DFT results

* orthorhombic ordered Ca0.5Sr0.5TiO3 (Amm2), under biaxial strain of -2% in the (001) plane: PET-OMat-S (machine-learned potential) volume 11.9 Å³/atom